DFT results

r2SCAN+U gives the (010) orthorhombic BeNiAl₄O₈ surface (Cmc2₁) an E_vac − E_VBM of 6.28 eV.
HSE06 predicts that BaAlGeN3 (Pmc21) has a calculated smallest valence-to-conduction band separation at the same k-point of 3.59 eV, a calculated E_gap with SO coupling of 3.45 eV, a ρ of 5.67 g/cm³ and a decomposition energy (negative if stable) of 41 meV per atom.
r²SCAN gives RbY2InSe4 (R-3m) a high-frequency dielectric constant ε∞ (r2SCAN) of 6.34.
r²SCAN gives the (101̄) monoclinic Zr₃₆Ni₁₁BiN₁₂ surface (Pm) (non-spin-polarized) a specific surface energy of 1.64 J/m2.
r2SCAN+U predicts that monoclinic Ni₁₁Mn₃O₁₆ (C2/m) has a maximum local magnetic moment of 4.17 μ_B, a volume magnetization μ0M of 0.36 T and a magnetic energy difference ΔE = E_other − EFM (lowest-energy other order) of -89 meV per magnetic atom.
r2SCAN+rVV10 gives monoclinic BiSc₂SbO₈ (P2) a cell volume per atom of 12.0 Å^3/atom.
r²SCAN gives trigonal Y₂HfN₂ (P3̄m1) a calculated bandgap energy of 0.00 eV.
r²SCAN gives trigonal Sc₆MgN₂ (P3̄m1) a cell volume per atom of 18.6 Å^3/atom.
HSE06 predicts that Sn2P2S6 (Pc) has a calculated bandgap energy of 2.58 eV.
r2SCAN+rVV10 gives Sr2ZrTiS6 (P21/c) a cell volume per atom of 22.2 Å^3/atom.
r²SCAN predicts that the (100) surface of Hf6NbN8 (Fm-3m) has a r²SCAN adsorption energy E_ads of molecularly adsorbed H₂ of -0.17 eV.
HSE06 predicts that trigonal GeSiSb₂As₂ (P3m1) has a calculated bandgap energy of 0.23 eV.